Formula, Case, Functional, Remark, s-orbital spin population in the atom's PAW sphere [electrons], np↑ − np↓ within the atomic PAW sphere [electrons], d-orbital spin population in the atom's PAW sphere [electrons]
a-InGaZnO4 cooled at a rate of 270 × 10¹² K/s, "In atom (neighbours O at 2.07, 2.16, 2.18, 2.33 and 2.34 Å; H at 1.88 Å; nearest metal Ga at 2.96 Å; 1.88 Å from the defect) at an O vacancy holding one H (charge 0; as H on metal; the missing O was bonded to 2 In and 1 Ga; nearest metals In at 2.0 Å, In at 2.1 Å, Ga at 2.2 Å, Ga at 3.4 Å and In at 3.5 Å)", HSE06 on r²SCAN geometries, a learned potential made the glass; the structure isn't a minimum in HSE06; this form is never the stable one in HSE06, 0.031, 0.036, 0.010